Computed values

With DFT-r2SCAN, we obtain for the (C_Si–Co_i) defect complex in Si (charge 0, C2v symmetry, local vibrational mode: the 2nd highest of 3 found about its light atoms) (remark: further local modes may be missing) a harmonic vibrational frequency of 629 1/cm, a harmonic wavenumber for a supercell of 64 lattice sites with single-k-point sampling of 606 1/cm, a harmonic LVM frequency (defect carbon as ¹³C instead of ¹²C) of 610 1/cm and a harmonic wavenumber for ²⁸Si → ³⁰Si substitution at a site 1.98 Å from the C atom of the defect of 627 1/cm.
Calculations on N_i in InGaZnO4 (space group P2/m, #10) (Ga and Zn ordered in rows, charge +3, C1 symmetry, local vibrational mode: the 2nd highest of 3 found about its light atoms, mainly a stretch of O-N) with HSE06 at r2SCAN's lattice (remark: its lab check passed, but had no case like this; further local modes may be missing) yield a harmonic vibrational frequency of 1343 1/cm.
With HSE06 at r2SCAN's lattice, we obtain for the (C_Al–Zn_Al) defect complex in alpha-Al2O3 (charge 0, C1 symmetry, local vibrational mode: the highest of 3) (remark: its lab check passed, but had no case like this) a harmonic vibrational frequency of 1515 1/cm.
With DFT-r2SCAN, we obtain for C on Si's site next to interstitial O in alpha-quartz SiO2 (space group P3221) (charge 0, C1 symmetry, local vibrational mode: the 4th highest of 5, in a phonon gap) (remark: its lab check passed, but had no case like this) a harmonic vibrational frequency of 930 1/cm, a harmonic LVM frequency (defect carbon as ¹³C instead of ¹²C) of 922 1/cm and an ω_harm (¹⁶O→¹⁸O at defect O) of 928 1/cm.
With DFT-PBEsol, we obtain for the band of the antisymmetric Hf-O stretch of O bonded to three Hf (mixed with the skeletal bend at Hf bonded to Cl and six O; one mode per cell) at the reacting site after the step O-H* + HfCl4 → O-HfCl3* + HCl on HfO2(-111) (monoclinic, hydroxylated, terminal OH 2.3/nm², bridging OH 2.3/nm²) (cell area 1.3 nm²) (remark: such values missed their lab check in r2SCAN+rVV10; the product may have lower forms) a harmonic frequency of 654 1/cm.
Calculations on the band of the umbrella of CH3 bonded to Si (2 modes per cell) at the reacting site after the step N-H* + SiMe3Cl → N-SiMe2Cl* + CH4 on β-Si3N4(0001) with surface densities of 6.0 nm⁻² for NH2 and 6.0 nm⁻² for NH (cell area 1.5 nm²) with rev-vdW-DF2 (remark: such values missed their lab check in r2SCAN+rVV10; the product may have lower forms) yield a harmonic vibrational frequency (intensity-weighted average) of 1235 1/cm.
With PBEsol at r2SCAN's lattice, we obtain for Li on Zn's site next to N on O's site in wurtzite ZnO (space group P63mc) (charge -1, C3v symmetry, local vibrational mode: the 3rd highest of 4, degenerate, in a phonon gap) (remark: its lab check passed, but had no case like this) a harmonic vibrational frequency of 329 1/cm.
With DFT-r2SCAN, we obtain for the (Cl_C–H_i) defect complex in 4H-SiC (4H polytype, charge +2, Cs symmetry, local vibrational mode: the highest of 3, mainly a stretch of Si-H) (remark: the structure may be metastable in r2SCAN) a harmonic vibrational frequency of 2313 1/cm and a wavenumber ν̃ in the harmonic approximation for ²H on the defect's H site of 1655 1/cm.